r²SCAN run on PuSrRb₂O₆ (Fm-3m) finished: average volume per atom = 17 Å³ per atom
r²SCAN run on Hf2Zr4Al3N3 (C2/c) finished: average volume per atom = 16 Å³ per atom
r²SCAN run on PdIrCo₂ (R-3m) finished: average volume per atom = 13 Å³ per atom
r²SCAN run on Zn₃PdCa₄ (Pmm2) finished: average volume per atom = 25 Å³ per atom